DFT results

- orthorhombic HfZnMgO4 (No. 74), point defect Zn_Mg[0], 28-atom supercell, referenced to the pure elements: DFT-r2SCAN ΔE_f 2.92 eV
- Y3TaPt12 (P4/mmm), neutral Pt-on-Y antisite (site 2 of 2), 32-atom cell, from the pure elements: vdW-DF3-opt2 (remark: doubtful: it includes the strain energy of another functional's geometry) ΔE_f 4.58 eV
- monoclinic ordered In0.2Al0.8P0.4As0.6 (No. 8), point defect V_P[0] (next to 2 Al and 2 In), 30-atom supercell, referenced to the pure elements: r2SCAN+rVV10 (remark: doubtful: it includes the strain energy of another functional's geometry) ΔE_f 3.72 eV
- trigonal Pd2PtHfTe8 (No. 156), point defect Pd_i[0], 36-atom supercell, referenced to the pure elements: r2SCAN-L (remark: doubtful: it includes the strain energy of another functional's geometry) ΔE_f -0.06 eV
- tetragonal Ga3BaSi (No. 107), point defect V_Ga[0] (5-fold site), 45-atom supercell, referenced to the pure elements: BEEF-vdW (remark: doubtful: it includes the strain energy of another functional's geometry) ΔE_f 0.94 eV
- ZnO (R3m), neutral O vacancy (site 1 of 3), 24-atom cell, O-rich: DFT (LDA) (remark: doubtful: it includes the strain energy of another functional's geometry) ΔE_f 4.44 eV
- rhombohedral AlRu4Nb2Ti (No. 166), point defect Ti_Nb[0], 32-atom supercell, referenced to the pure elements: PET-MAD-S 1.6 (machine-learned potential) ΔE_f -1.18 eV
- monoclinic ordered In0.125Al0.875P0.625As0.375 (No. 8), point defect V_As[0] (site 2 of 3), 32-atom supercell, referenced to the pure elements: optPBE-vdW (remark: doubtful: it includes the strain energy of another functional's geometry) ΔE_f 2.94 eV
- tetragonal InPt9Ti2 (No. 123), point defect In_Pt[0] (site 2 of 4), 24-atom supercell, referenced to the pure elements: OFR2 (remark: doubtful: it includes the strain energy of another functional's geometry) ΔE_f 0.81 eV
- tetragonal In3AgAs2Se2 (No. 115), point defect V_Ag[0], 32-atom supercell, referenced to the pure elements: MACE-MPA-0 (machine-learned potential) ΔE_f 0.38 eV
- In3Ga4PAs6 (P1), neutral Ga vacancy (site 4 of 4), 28-atom cell, from the pure elements: DFT-r2SCAN ΔE_f 3.66 eV
- TiRh2Al (I4/mmm), neutral Ti vacancy, 32-atom cell, from the pure elements: DFT-HSE06 (remark: doubtful: it includes the strain energy of another functional's geometry) ΔE_f 3.33 eV